First-principles data

r2SCAN run on lithium scandium uranium selenide Li4Sc3USe8 (#166) finished: magnetization M = 0.19 μB per atom
r²SCAN+U run on O7P2W (#205) finished: magnetization M = 0.00 μB per atom
r2SCAN run on Rh2NbSn intermetallic (#139) finished: magnetization M = 0.14 μB per atom
r2SCAN run on strontium lanthanum cobalt phosphide SrLa3Co8P8 (#123) finished: magnetization M = 0.26 μB per atom
r²SCAN+rVV10 run on LiS6Sb2U (#14) finished: magnetization M = 0.00 μB per atom
r2SCAN run on PoTi (#194) finished: magnetization M = 0.00 μB per atom
r²SCAN+U+rVV10 run on Br2CuFeI2 (#1) finished: magnetization M = 0.00 μB per atom
r2SCAN run on Tl2MgRh3F12 (R-3m) finished: magnetization M = 0.06 μB per atom
r2SCAN run on yttrium scandium carbide Y2Sc2C (#164) finished: magnetization M = 0.00 μB per atom
r²SCAN+rVV10 run on francium cobalt americium selenide FrCoAmSe3 (#63) finished: magnetization M = 0.00 μB per atom
r2SCAN run on lead iridium oxide Pb2IrO6 (#58) finished: magnetization M = 0.00 μB per atom
r²SCAN+U run on AsKO5Pu (#15) finished: magnetization M = 0.50 μB per atom
r2SCAN run on Fe4ZnAl (Cmcm) finished: magnetization M = 1.68 μB per atom
r²SCAN+rVV10 run on sodium barium plutonium chloride Na2BaPuCl8 (#10) finished: magnetization M = 0.33 μB per atom
r²SCAN+U run on CaAg2CuF6 (P21/c) finished: magnetization M = 0.10 μB per atom
r2SCAN run on lanthanum iron carbide La4Fe3C5 (#12) finished: magnetization M = 0.00 μB per atom
r2SCAN run on NiIr intermetallic (#166) finished: magnetization M = 0.64 μB per atom
r2SCAN run on barium copper gold oxide Ba2CuAuO4 (#123) finished: magnetization M = 0.08 μB per atom
r²SCAN+U run on potassium lithium manganese oxide K2LiMnO4 (#12) finished: magnetization M = 0.25 μB per atom
r2SCAN run on AgIO6Sr (#149) finished: magnetization M = 0.00 μB per atom
r2SCAN run on manganese uranium nitride MnU2N3 (#71) finished: magnetization M = 0.26 μB per atom
r2SCAN run on FePd2Pt (P4/mmm) finished: magnetization M = 1.01 μB per atom
r2SCAN run on Ba12MgZn5 (Immm) finished: magnetization M = 0.06 μB per atom
r2SCAN run on yttrium cobalt zinc germanide YCoZnGe2 (#51) finished: magnetization M = 0.00 μB per atom
r2SCAN run on Rb2IrTe3O12 (C2/m) finished: magnetization M = 0.06 μB per atom
r2SCAN run on Sc2FeGa3 intermetallic (#2) finished: magnetization M = 0.00 μB per atom
r2SCAN run on Ti4MnCo5 intermetallic (#123) finished: magnetization M = 0.78 μB per atom
r2SCAN run on scandium americium oxide ScAmO3 (#62) finished: magnetization M = 1.20 μB per atom
r2SCAN run on La2FeN3 (C2/c) finished: magnetization M = 0.00 μB per atom
r2SCAN run on potassium technetium oxide K2TcO4 (#12) finished: magnetization M = 0.00 μB per atom
r²SCAN+U run on Yb2CuOsO6 (C2/m) finished: magnetization M = 0.00 μB per atom
r²SCAN+rVV10 run on cesium cerium uranium sulfide CsCe2US8 (#2) finished: magnetization M = 0.00 μB per atom